Simulation summary

When the neutral point defect V<sub>Si</sub> in hexagonal diamond Si (36-atom supercell, referenced to the pure elements) is calculated with LDA (remark: doubtful: it includes the strain energy of another functional's geometry), the E<sub>f</sub> is 3.6 eV. In experiments on Si (Fd-3m), the vacancy formation energy is 3.6 eV (error 0.5 eV).

We ran rSCAN on the neutral point defect V<sub>Sb</sub> (site 4 of 6) in gallium aluminum antimonide (Ga<sub>2</sub>AlSb<sub>3</sub>) (Pm, no. 6) (24-atom supercell, referenced to the pure elements) (remark: doubtful: it includes the strain energy of another functional's geometry) and found that its E<sub>f</sub> is 3.2 eV.

We ran SevenNet-l3i5 (machine-learned potential) on a neutral W vacancy in WN (P63mc) (36-atom cell, W-rich) and found that its E<sub>f</sub> is 1.5 eV.

We ran GGA-PBEsol on a neutral Si vacancy (site 3 of 4) in SnSi4Ge5 (Cm) (30-atom cell, from the pure elements) and found that its E<sub>f</sub> is 2.5 eV.

We ran LDA on the neutral point defect V<sub>Al</sub> (next to 4 Ag and 8 Al) in Ag<sub>3</sub>Al<sub>4</sub> intermetallic (I4/mmm, no. 139) (silver-rich, 35 atoms/cell) (remark: doubtful: it includes the strain energy of another functional's geometry) and found that its E<sub>f</sub> is 0.8 eV.

We ran LDA on the neutral point defect Sc<sub>In</sub> in scandium indium oxide (ScInO<sub>3</sub>) (P6<sub>3</sub>/mmc, no. 194) (30-atom supercell, referenced to the pure elements) (remark: doubtful: it includes the strain energy of another functional's geometry) and found that its E<sub>f</sub> is -4.4 eV.

When a neutral Cd vacancy in a sheet of Cd2HgCl6 (27-atom cell, from the pure elements) is calculated with GGA-PBEsol (remark: doubtful: it includes the strain energy of another functional's geometry), the E<sub>f</sub> is 5.2 eV.

When a neutral Al-on-Sb antisite in Al3PAsSb (P3m1) (24-atom cell, from the pure elements) is calculated with GGA-PBEsol (remark: doubtful), the E<sub>f</sub> is 1.8 eV.

When the neutral point defect As<sub>In</sub> (site 2 of 3) in In<sub>3</sub>Al<sub>3</sub>PAs<sub>5</sub> (Pmm2, no. 25) (24-atom supercell, referenced to the pure elements) is calculated with GGA-PBE, the E<sub>f</sub> is 1.6 eV.

We ran MACE-MPA-0 (machine-learned potential) on the neutral point defect Nb<sub>Ta</sub> (site 3 of 3) in tantalum niobium nitride (Ta<sub>5</sub>NbN<sub>3</sub>) (Cm, no. 8) (27-atom supercell, referenced to the pure elements) and found that its E<sub>f</sub> is 0.1 eV.

We ran MACE-MPA-0 (machine-learned potential) on the neutral point defect H<sub>i</sub> in hafnium zirconium nitride (HfZr<sub>7</sub>N<sub>8</sub>) (C2/m, no. 12) (32-atom supercell, referenced to the pure elements) and found that its E<sub>f</sub> is 0.9 eV.

We ran PET-MAD-S 1.6 (machine-learned potential) on a neutral Zr vacancy (site 2 of 2) in HfZr2TiN4 (R3m) (32-atom cell, from the pure elements) and found that its E<sub>f</sub> is 2.2 eV.

When the neutral point defect V<sub>Ti</sub> in titanium nickel silicide (TiNiSi<sub>2</sub>) (P4/mmm, no. 123) (32-atom supercell, referenced to the pure elements) is calculated with SevenNet-0 (machine-learned potential) (remark: doubtful: it relaxed to a cell whose proportions differ from the given one's by over 8%), the E<sub>f</sub> is 1.6 eV.

When the neutral point defect V<sub>B</sub> (site 1 of 2) in zirconium niobium boride (ZrNb<sub>3</sub>B<sub>8</sub>) (P6/mmm, no. 191) (24-atom supercell, referenced to the pure elements) is calculated with PET-MAD-S 1.6 (machine-learned potential), the E<sub>f</sub> is 1.2 eV.

When the neutral point defect B<sub>i</sub> in zirconium titanium nitride (ZrTi<sub>4</sub>N<sub>5</sub>) (R-3m, no. 166) (40-atom supercell, referenced to the pure elements) is calculated with WC (remark: doubtful: it includes the strain energy of another functional's geometry), the E<sub>f</sub> is 5.0 eV.

We ran GGA-PBE on the neutral point defect V<sub>In</sub> (next to 1 N) in In<sub>4</sub>NP<sub>2</sub>As (R3m, no. 160) (32-atom supercell, referenced to the pure elements) (remark: doubtful) and found that its E<sub>f</sub> is 3.7 eV.

When the neutral point defect V<sub>Si</sub> (site 3 of 9) in GeSi<sub>9</sub> (P1, no. 1) (germanium-rich, 30 atoms/cell) is calculated with GGA-PBEsol (remark: doubtful), the E<sub>f</sub> is 2.5 eV.

When the neutral point defect V<sub>O</sub> in tetragonal YOCl (24-atom supercell, referenced to the pure elements) is calculated with MACE-MPA-0 (machine-learned potential), the E<sub>f</sub> is 6.9 eV.

We ran r2SCAN+D4 on the neutral point defect V<sub>Sb</sub> (next to 1 Se and 5 Te) in a sheet of Sb<sub>4</sub>SeTe<sub>5</sub> (20-atom supercell, referenced to the pure elements) (remark: doubtful: it includes the strain energy of another functional's geometry) and found that its E<sub>f</sub> is 1.5 eV.

We ran r²SCAN on the neutral point defect v<sub>O</sub> (next to 2 Nb and 1 Ti) in titanium niobium vanadium oxide (Ti<sub>2</sub>NbVO<sub>8</sub>) (P1, no. 1) (36-atom supercell, referenced to the pure elements) (remark: doubtful: it includes the strain energy of another functional's geometry) and found that its E<sub>f</sub> is 5.2 eV.

When a neutral Sc vacancy (site 1 of 3) in Sc5In2N7 (C2/m) (28-atom cell, from the pure elements) is calculated with PET-OMat-S+D3(BJ) (machine-learned potential), the E<sub>f</sub> is 9.5 eV.

We ran LDA on the neutral point defect v<sub>O</sub> (site 3 of 3) in manganese vanadium oxide (MnV<sub>2</sub>O<sub>6</sub>) (C2/m, no. 12) (27-atom supercell, referenced to the pure elements) (remark: doubtful: it includes the strain energy of another functional's geometry) and found that its E<sub>f</sub> is 4.5 eV.

When a neutral O vacancy (4-fold site) in ScBiO2S (P-6m2) (30-atom cell, from the pure elements) is calculated with LAK (remark: doubtful: it includes the strain energy of another functional's geometry), the E<sub>f</sub> is 3.9 eV.

When the neutral point defect Sn<sub>C</sub> (next to 4 Si) in SnSi<sub>4</sub>C<sub>5</sub> (I-4, no. 82) (40-atom supercell, referenced to the pure elements) is calculated with PET-OMat-S (machine-learned potential), the E<sub>f</sub> is 6.3 eV.